Calculated properties

## Li6WN4 [P42/nmc]
r²SCAN results
magnetization M: 0.00 μB/atom

## monoclinic RuReULa4 [No. 9]
r²SCAN results
remark: the magnetic order is undecided
magnetization M: 0.00 μB/atom

## tetragonal Re12HgSr6O48 [No. 89]
r²SCAN results
ΔE_f: -2.16 eV/atom

## hexagonal Ca2BaH6 [No. 189]
r²SCAN results
magnetization M: 0.00 μB/atom

## orthorhombic ordered Na0.2Li0.8I [No. 36]
r²SCAN+rVV10 results
remark: without LO-TO splitting
maximum zone-center phonon frequency (no LO-TO splitting): 320 cm⁻¹

## monoclinic CuTbS2 [No. 14]
r²SCAN results
remark: 4f moments left out
magnetization M: 0.00 μB/atom

## tetragonal ordered Hf0.75Ti0.25O2 [No. 121]
DD-r²SCANH with spin-orbit coupling results
excess of the smallest direct bandgap over the fundamental bandgap at the DD-r2SCANH level: 0.17 eV

## Ta8Ni8GeSi7 [Pm]
r²SCAN results
calculated density: 11.34 g/cm3
energy relative to the most stable decomposition products: -1 meV atom⁻¹
cohesive energy: 6.41 eV/atom
density of states at the Fermi level: 0.53 per eV per atom